DFT results

| compound | space group | case | method | result |
|---|---|---|---|---|
| γ-BeCu(110) surface | - | 15.1 Å film | r2SCAN+D4 | density of states within about 0.2 eV of the Fermi energy 0.281 states/eV per atom |
| tetragonal WO3 | P4/ncc | Bi substituting for W, 1 in 8 | PBEsol | substitutional energy 7.88 eV |